Computed values

We ran PET-OMat-S (machine-learned potential) on SiSe2 (#140) (remark: doubtful: it includes the strain energy of another functional's geometry) and found that its relative energy vs. the I-42d polymorph is -16.84 meV/atom.

We ran DFT-PBEsol on MgTe (R3m) and found that its theoretical smallest direct gap is 2.368 eV. In the lab, MgTe (zincblende, F-43m) shows a band gap of 3.4 eV (direct, low temperature).

When CaCd2Zn2Te5 (#160) (-1.5% strain applied along the [0001] axis) is calculated with DFT-r2SCAN, the theoretical band gap Eg is 1.19 eV.

When ordered Sr0.75Ca0.25O (#65) is calculated with PET-MAD-S 1.6 (machine-learned potential), the frequency of the lowest Γ-point optical mode (negative values denote imaginary frequencies) is 106.8 cm-1, the mean phonon thermal conductivity κph at a temperature of 300 K is 6.558 W/m-K and the mean phonon thermal conductivity κph at 300 K, excluding phonon-isotope scattering is 6.575 W/m-K.

We ran DFT-HSE06 on Sc2SbBi (#194) (biaxially strained by +1.5% in the (0001) plane, cell otherwise fixed) and found that its theoretical band gap Eg is 0.00 eV.

When CsIrS2 (#160) is calculated with TASK, the theoretical smallest direct gap is 2.033 eV.

When CV2 (#164) is calculated with LDA (VWN), the theoretical band gap Eg is 0.00 eV. Experimentally, VC0.5 (alloy, orthorhombic, Pbcn) has a band gap of 0 eV (a metal, no gap).

When ordered PbS0.5Te0.5 (#122) is calculated with DFT (LDA), the theoretical smallest direct gap is 0.514 eV.

We ran r²SCAN+SOC on CaMg6Y (#187) (remark: doubtful: it includes the strain energy of another functional's geometry) and found that its ΔHf is -0.06 eV/atom.

We ran DFT-r2SCAN on ordered Mg0.25Zn0.75S0.5Se0.5 (#35) (remark: without LO-TO splitting) and found that its ω_max(Γ) is 353 cm-1.

When FeAuF6 (#148) is calculated with DFT (LDA), the largest local spin magnetic moment μ_spin is 3.564 μ_B.

When Pd2AgSn (P4/mmm) is calculated with PBEsol+DMFT, the highest long-lived on-site d-electron moment in the paramagnetic (PM) phase is 0.011 μ_B, the largest instantaneous d-shell magnetic moment is 0.644 μ_B and the quasiparticle mass renormalisation is 1.015.